rev-vdW-DF2 run on CH(O)CH2CH2CHCHCH ring adsorbed on Ru(0001) finished: shortest O-Ru distance (adsorbate O, surface Ru) = 2.11 Å, shortest C-Ru distance (adsorbate C, surface Ru) = 2.15 Å, O-C bond length of the adsorbed species = 1.45 Å, maximum C-C bond length within the adsorbate = 1.53 Å